DFT results

PBE gives MnGeTe$_{2}$ (#166) a net moment of 0.00 μB per atom.
r2SCAN gives Al$_{2}$PtHf$_{6}$ (#189) a net moment of 0.00 μB per atom.